crystal  symmetry  functional  remark  result
B1 lead telluride  -  r²SCAN+rVV10  -  net magnetic moment μ 0.0 μ_B/atom
Fm-3m NaF(100) on P21/c TaON(100), fit 2  -  r²SCAN+rVV10 with HSE06 band edges  -  valence band offset (NaF relative to TaON) -2.38 eV; conduction band offset (NaF relative to TaON) 3.38 eV
RuSb2(010) on a ScAl3C3(0001) substrate  -  r²SCAN+rVV10 with HSE06 band edges  -  valence band offset (RuSb2 relative to ScAl3C3) -0.286 eV; conduction band offset (RuSb2 relative to ScAl3C3) -0.495 eV
BaTe2(112) on a tetragonal BaTiO3(110) substrate  -  r²SCAN+rVV10 with HSE06 band edges  -  valence band offset (BaTe2 relative to BaTiO3) 2.89 eV; conduction band offset (BaTe2 relative to BaTiO3) 0.684 eV
Fddd RuAl2(001) on Immm LiC(112), fit 2  -  r²SCAN+rVV10 with HSE06 band edges  -  valence band offset (RuAl2 relative to LiC) 3.59 eV; conduction band offset (RuAl2 relative to LiC) -0.459 eV
Fm-3m Cs2PbCl6(100) on P4/nmm WO3(001)  -  r²SCAN+rVV10  -  work of separation per unit area 0.136 J m⁻²; shortest distance across the interface 3.07 angstrom; dipole-induced potential shift at the interface -0.499 eV
PtF4(100) on a PbClF(001) substrate  -  r²SCAN+rVV10 with HSE06 band edges  -  valence band offset (PtF4 relative to PbClF) -0.900 eV; conduction band offset (PtF4 relative to PbClF) -1.88 eV
SrCl2O4 bilayer  -  r²SCAN+rVV10  -  separation energy per unit area 0.309 J m⁻²; shear stiffness per unit area 31.8 GPa/nm; interlayer gap measured between outermost atom centers 1.76 angstrom
monolayer MoTe2 stacked on monolayer MoSe2  -  r²SCAN+rVV10 with HSE06 band edges  this method failed a lab check: barrier for holes  valence band offset (MoSe2 relative to MoTe2) -0.473 eV
C2/m As2Te3(001) on P63/mmc MoTe2(0001), fit 2  -  r²SCAN+rVV10  -  work of separation per unit area 0.296 J m⁻²; shortest distance across the interface 3.46 angstrom; dipole-induced potential shift at the interface 0.139 eV
YPt3(100)/tetragonal BaTiO3(100) Schottky contact  -  r²SCAN+rVV10 with HSE06 band edges  this method failed a lab check: a barrier's change between two metals on one substrate  Ec − EF at the interface 0.355 eV; EF − Ev at the interface 2.93 eV
monolayer Mo0.75W0.25Se2 stacked on monolayer MoSe2  -  r²SCAN+rVV10  -  E_bind 17.3 meV/Å²; interfacial distance 3.54 angstrom; interface dipole (ID) 0.0149 eV
MgZn2S3  Cmc21  r²SCAN+rVV10  -  formation energy per atom -1.2 eV atom⁻¹
CaSnF6(01-12)/Cu2CdSnTe4(101)  -  r²SCAN+rVV10  -  work of separation per unit area 0.324 J m⁻²; shortest distance across the interface 2.26 angstrom; dipole-induced potential shift at the interface 0.255 eV
Al(100)/NbO2(101) Schottky contact, coincidence cell 2  -  r²SCAN+rVV10 with HSE06 band edges  this method failed a lab check: a barrier's change between two metals on one substrate  Ec − EF at the interface 0.428 eV; EF − Ev at the interface 1.09 eV
I41/a BaMoO4(001) on Fd-3m Si(110), fit 2  -  r²SCAN+rVV10  -  work of separation per unit area 0.937 J m⁻²; shortest distance across the interface 1.68 angstrom; dipole-induced potential shift at the interface -2.04 eV
Y3ZrN4  Cmmm  DFT (r2SCAN)  -  formation energy per atom -2.0 eV atom⁻¹
CaTe(100)/KAs(001)  -  r²SCAN+rVV10  -  work of separation per unit area 0.368 J m⁻²; shortest distance across the interface 3.21 angstrom; dipole-induced potential shift at the interface 1.49 eV
Fm-3m Al(100) on Fm-3m Ba2MgWO6(100)  -  r²SCAN+rVV10  -  shortest distance across the interface 1.84 angstrom; dipole-induced potential shift at the interface 0.352 eV
calcium pyroniobate (Ca2Nb2O7)  Fd-3m  an optimally tuned hybrid (PBE-based)  -  tuned amount of Fock exchange in the short range 31.5 %; quadratic spread of the Wannier function used to tune the functional 1.16 Å²
monolayer Mo0.5W0.5Te2 stacked on monolayer SiH  -  HSE06 with r²SCAN's spin-orbit shift  -  calculated energy gap of SiH 2.91 eV; calculated energy gap of Mo0.5W0.5Te2 1.29 eV
rhombohedral BaTiO3(11-20) on a MgMoN2(10-12) substrate  -  r²SCAN+rVV10 with HSE06 band edges  -  valence band offset (BaTiO3 relative to MgMoN2) -3.32 eV; conduction band offset (BaTiO3 relative to MgMoN2) -0.932 eV
CrB4(001)/Ru(0001)  -  r²SCAN+rVV10  -  work of separation per unit area 5.53 J m⁻²; shortest distance across the interface 2.17 angstrom; contact potential difference -0.262 eV
RuO2/ZnTe(110) metal-semiconductor junction  -  r²SCAN with HSE06 band edges  this method failed a lab check: a barrier's change between two contacts on one III–V crystal; this method failed a lab check: a barrier's change between two nitrides or other such compounds on Si or Ge  Ec − EF at the interface 1.49 eV; EF − Ev at the interface 0.470 eV
CaMnO3(010) on a Ba4As2O(001) substrate  -  r²SCAN+rVV10 with HSE06 band edges  -  valence band offset (CaMnO3 relative to Ba4As2O) -2.35 eV; conduction band offset (CaMnO3 relative to Ba4As2O) -1.58 eV
PrMg(100)/t-ZrO2(001) Schottky contact  -  r²SCAN+rVV10 with HSE06 band edges  this method failed a lab check: a barrier's change between two metals on one substrate; 4f levels left out  Ec − EF at the interface 0.652 eV; EF − Ev at the interface 5.04 eV
CdP2(110) on a LaCuOSe(101) substrate  -  r²SCAN+rVV10 with HSE06 band edges  -  valence band offset (CdP2 relative to LaCuOSe) 0.0595 eV; conduction band offset (CdP2 relative to LaCuOSe) -0.447 eV
Al(111)/Zr2N2S(0001) Schottky contact  -  r²SCAN+rVV10 with HSE06 band edges  this method failed a lab check: a barrier's change between two metals on one substrate  Ec − EF at the interface -0.0959 eV; EF − Ev at the interface 1.53 eV
WTe2 on WS2  -  r²SCAN+rVV10  -  E_bind 17.6 meV/Å²; interfacial distance 3.67 angstrom; interface dipole (ID) -0.0687 eV
In2O3(110)/Dy2O3(110)  -  r²SCAN+rVV10  -  work of separation per unit area 3.01 J m⁻²; shortest distance across the interface 2.14 angstrom; dipole-induced potential shift at the interface 1.56 eV
Fm-3m Ag(111) on Cmcm Sr3Sn2O7(001), fit 2  -  r²SCAN+rVV10  this method failed a lab check: work of separation  work of separation per unit area 1.01 J m⁻²
In0.75Ga0.25As0.4375P0.5625/In0.5625Al0.4375P on InP(001)  -  HSE06 + spin-orbit coupling  -  conduction band offset (In0.5625Al0.4375P relative to In0.75Ga0.25As0.4375P0.5625) 0.541 eV; valence band offset (In0.75Ga0.25As0.4375P0.5625 relative to In0.5625Al0.4375P) 0.299 eV; calculated energy gap of In0.75Ga0.25As0.4375P0.5625 0.999 eV; calculated energy gap of In0.5625Al0.4375P 1.84 eV